Q: What does DFT (r2SCAN) give for a (0001)-oriented surface of HgZr(BO3)2 [R-3]?
A: The surface formation energy is 0.61 J/m^2.

Q: What does DFT (r2SCAN) give for a (0001)-oriented surface of Ni2Te [R3m] (NM calculation)?
A: The surface formation energy is 0.10 J/m^2.

Task: estimate the DFT (r2SCAN) result for a (100)-oriented surface of CuAu-I In0.5Al0.5As.
Answer: surface formation energy 0.70 J/m^2

Q: What does DFT (r2SCAN) give for a (0001)-oriented surface of Nb3Mo2Si3C [P63/mcm]?
A: The surface formation energy is 2.44 J/m^2.

Q: What does DFT (r2SCAN) give for the (10-1) surface of Cs3TiS3 [P-1]?
A: The surface formation energy is 0.19 J/m^2.

Q: What does DFT (r2SCAN) give for a (10-1)-oriented surface of Hf2ZrNi2 [C2/m] (NM calculation)?
A: The surface formation energy is 1.92 J/m^2.

Q: What does r2SCAN+rVV10 give for a (201)-oriented surface of Bi3AsTe3 [P21/m]?
A: The surface formation energy is 0.30 J/m^2.

Task: estimate the DFT (r2SCAN) result for a (010)-oriented surface of Sr2Ca3CdO6 [Fddd].
Answer: surface formation energy 0.69 J/m^2

Q: What does r2SCAN+rVV10 give for the (210) surface of Cs8(SH)4(SeH)3F [Pm] (remark: perhaps lowered by a distortion)?
A: The surface formation energy is 0.31 J/m^2.

Q: What does DFT (r2SCAN) give for a (100)-oriented surface of lithium gadolinium molybdate [P2/c]?
A: The surface formation energy is 0.29 J/m^2.

When SiC (hexagonal, P63mc) is measured, the mean surface energy is 3 J/m².
Task: estimate the DFT (r2SCAN) result for a (0001)-oriented surface of silicon carbide [R-3m].
Answer: surface formation energy 3.43 J/m^2

Task: estimate the r2SCAN+rVV10 result for a (0001)-oriented surface of strontium fluoroiodide [R-3m].
Answer: surface formation energy 0.09 J/m^2

Q: What does DFT (r2SCAN) give for a (013)-oriented surface of Rb2GeBr4 [Pnma]?
A: The surface formation energy is 0.12 J/m^2.

Q: What does DFT (r2SCAN) give for a (11-1)-oriented surface of LiAc2AgO4 [P21]?
A: The surface formation energy is 0.74 J/m^2.

Q: What does DFT (r2SCAN) give for a (116)-oriented surface of HfNi3 [I4/mmm] (NM calculation)?
A: The surface formation energy is 2.43 J/m^2.

Q: What does DFT (r2SCAN) give for a (130)-oriented surface of Ta5Ag [Cmmm]?
A: The surface formation energy is 2.44 J/m^2.